{"compound": "monoclinic Pd3InSn", "space_group": "C2/m", "system": "(100) surface, 4.9 Å film", "method": "DFT-r2SCAN", "remark": "doubtful", "DOS within ~0.2 eV of E_F [states/eV per atom]": 0.597}
{"compound": "Cd4Zn4Se7Te", "space_group": "Pm", "system": "neutral Se vacancy (site 5 of 7), 32-atom cell", "method": "DFT-HSE06", "average nearest-neighbor outward relaxation at the defect site [Å]": -0.244, "maximum change in position of a host atom [Å]": 0.571}
{"compound": "β-mercury tetraborate", "system": "Al at the B position (Al_{B}) (site 2 of 2), 1 in 16", "method": "BLYP", "remark": "doubtful: it includes the strain energy of another functional's geometry", "energy of substitution [eV]": -1.0}
{"compound": "orthorhombic CaIrInGa2Al", "space_group": "Pmma", "system": "Sr at the Ca position (Sr_{Ca}), 1 in 4", "method": "DFT-r2SCAN", "a [Å]": 7.841, "b [Å]": 4.166, "unit-cell edge length c [Å]": 7.239, "⟨d_NN⟩ (dopant site, 13-fold coordination) [Å]": 3.309, "atomic volume change ΔΩ/Ω_0 [%]": 1.685}
{"compound": "Hg3ZnSe2Te2", "space_group": "Pm", "system": "neutral Hg vacancy (site 1 of 3), 32-atom cell, from the pure elements", "method": "vdW-DF3-opt2", "formation energy E_f [eV]": 0.7}
{"compound": "Ti4SiC2Sb", "space_group": "P-6m2", "system": "(11-20) surface, 7.8 Å film", "method": "optPBE-vdW", "calculated energy gap [eV]": 0.0}
{"compound": "monoclinic Ag4HgGe2S7", "space_group": "Cc", "system": "Au at the Ag position (Au_{Ag}) (site 2 of 4), 1 in 8", "method": "DFT-r2SCAN", "energy of substitution [eV]": 0.4}
{"compound": "tetragonal Ti2MnRh2CoAl2", "space_group": "P-4m2", "system": "Ni at the Co position (Ni_{Co}), 1 in 4", "method": "PET-OMat-S (machine-learned potential)", "energy of substitution [eV]": -0.1}
{"compound": "orthorhombic TlKS", "space_group": "Pnma", "method": "DFT-r2SCAN", "formation energy [eV per atom]": -0.9}
{"compound": "Ti4Zr2C5", "space_group": "R-3m", "system": "neutral Ti-on-Zr antisite, 33-atom cell", "method": "DFT-r2SCAN", "DOS within ~0.4 eV of E_F [states/eV per atom]": 0.474}
{"compound": "orthorhombic CaTi2N3", "space_group": "Immm", "method": "mBEEF", "DOS within ~0.2 eV of E_F [states/eV per atom]": 0.388}
{"compound": "CaTaIr", "space_group": "P4/nmm", "system": "(101) surface, 15.0 Å film", "method": "PET-OMAD-S (machine-learned potential)", "γ_surf [J m⁻²]": 1.5}
{"compound": "rhombohedral WPt5", "space_group": "R32", "method": "DFT-PBEsol", "DOS within ~0.2 eV of E_F [states/eV per atom]": 0.885, "Hill shear modulus [GPa]": 95.52, "E_VRH [GPa]": 259.8, "elastic constant C11 [GPa]": 457.8, "elastic constant C12 [GPa]": 239.6, "elastic constant C13 [GPa]": 227.3}
{"compound": "D022 Pd3In", "system": "Zr at the In position (Zr_{In}), 1 in 8", "method": "DFT-r2SCAN", "DOS within ~0.4 eV of E_F [states/eV per atom]": 0.420}
{"compound": "Ti2W", "space_group": "P21/m", "method": "SevenNet-0 (machine-learned potential)", "atomic volume [Å^3/atom]": 17}
{"compound": "BaRhIrSn2", "space_group": "I-4m2", "system": "Cs substituting for Ba, 1 in 5", "method": "r2SCAN+D3(BJ)-ATM", "energy of substitution [eV]": 2.1}
{"compound": "orthorhombic Si2CGe", "space_group": "Pmc2_1", "method": "DFT-PBEsol", "DOS within ~0.4 eV of E_F [states/eV per atom]": 0.126}
{"compound": "orthorhombic CuSn4", "space_group": "Ccce", "method": "SOGGA", "calculated energy gap [eV]": 0.0}
{"compound": "rhombohedral Ba2ScBiO6", "space_group": "R-3", "system": "N at the O position (N_{O}), 1 in 18", "method": "DFT-HSE06", "calculated max. energy gap near E_F [eV]": 1.625, "calculated energy of the lowest unoccupied state relative to the highest occupied state [eV]": 1.517, "total spin moment m_s of the cell [Bohr magnetons]": 1, "highest spin moment of any atom [Bohr magnetons]": 0.759}
{"compound": "Y6BiO12", "space_group": "R-3", "system": "S substituting for O (3-fold site), 8.33% S", "method": "DFT-r2SCAN", "unit-cell edge length c [Å]": 9.639, "⟨d_NN⟩ (dopant site, 3-fold coordination) [Å]": 2.634, "atomic volume change ΔΩ/Ω_0 [%]": 5.855}
{"compound": "orthorhombic CaZn2Sb2", "space_group": "Amm2", "method": "DFT-PBEsol", "a [Å]": 4.335, "b [Å]": 4.282, "unit-cell edge length c [Å]": 13.37, "density [g/cc]": 5.544, "avg. NN distance r_NN [Å]": 2.791, "shortest interatomic distance [Å]": 2.653}
{"compound": "BaIr2Sn2", "space_group": "I4/mmm", "method": "DFT-PBEsol", "DOS within ~0.2 eV of E_F [states/eV per atom]": 0.358}
{"compound": "cubic La3AlO", "space_group": "Pm-3m", "method": "MS0", "atomic volume [Å^3/atom]": 25}
{"compound": "Ruddlesden–Popper Sr3Ti2O7", "space_group": "I4/mmm", "system": "Re at the Sr position (Re_{Sr}) (9-fold site), 1 in 12", "method": "DFT-HSE06", "remark": "doubtful: the result may have an error that comes from the set-up or the analysis", "⟨d_NN⟩ (dopant site, 9-fold coordination) [Å]": 2.684}
{"compound": "tetragonal FeCoPdNi", "space_group": "P4mm", "system": "(110) surface, 5.4 Å film", "method": "vdW-DF-C09", "remark": "doubtful: it includes the strain energy of another functional's geometry", "γ_surf [J m⁻²]": 2.7}
{"compound": "Mg3La2Pd2", "space_group": "C2/m", "method": "DFT-r2SCAN", "a [Å]": 10.54, "b [Å]": 4.392, "unit-cell edge length c [Å]": 7.877, "density [g/cc]": 5.594, "avg. NN distance r_NN [Å]": 2.871, "β (conventional cell) [deg]": 113.4}
{"compound": "Ti", "space_group": "P6/mmm", "system": "Sn substituting for Ti (14-fold site), 1 in 36", "method": "DFT-PBEsol", "remark": "doubtful: the average over energy may be far from the value at the Fermi level itself, and can even change the other way", "DOS within ~0.4 eV of E_F [states/eV per atom]": 1.135}
{"compound": "monoclinic TaNb3As2P2", "space_group": "Cm", "method": "DFT-PBEsol", "remark": "without LO-TO splitting", "top zone-centre optical mode [1/cm]": 400}
{"compound": "trigonal Ga2Al2P3As", "space_group": "P3m1", "system": "(11-20) surface, 3.9 Å film", "method": "DFT-HSE06", "γ_surf [J m⁻²]": 0.6}
{"compound": "monoclinic Sc5TiAs6", "space_group": "C2/m", "system": "(010) surface, 11.4 Å film", "method": "r2SCAN+SOC", "DOS within ~0.2 eV of E_F [states/eV per atom]": 0.314}
{"compound": "cubic MgScPdNi", "space_group": "F-43m", "system": "neutral Pd-on-Sc antisite (Pd_{Sc}), 32-atom cell", "method": "DFT-PBEsol", "DOS within ~0.4 eV of E_F [states/eV per atom]": 0.574}
{"compound": "HgZn4S4Se", "space_group": "R3m", "system": "Ga substituting for Hg, 1 in 4", "method": "HLE16", "remark": "doubtful: the moment doesn't fit the electron count, so bands are partly filled on this k-mesh", "total spin moment m_s of the cell [Bohr magnetons]": 0.780, "highest spin moment of any atom [Bohr magnetons]": 0.304}